P_Si–H complex near the interface between SiO₂ and the polar faces of 4H-SiC, 3.2 Å from the SiO₂/4H-SiC(0001) Si-face interface (interface 1), on the 4H-SiC side; TASK (remark: one site in one model; shallow levels aren't counted; the passivant doesn't stay bonded at the defect); stable charge state in the p-type limit (EF at the top of the 4H-SiC valence band): 2 e; stable defect charge in the n-type limit (EF = E_CBM) of 4H-SiC: 0.00 e